Sn in Si(001) at +3% strain under Cl at Δμ = −0.04 eV
functional: r2SCAN
surface energy γ: 0.421 J/m^2
distance in chemical potential to a phase boundary: 0.97 eV
energy of the segregated relative to the unsegregated state: -0.114 eV